Calculated properties

rSCAN gives a two-dimensional structure of V2MoO8 (remark: doubtful) an ionization potential of 8.8 eV.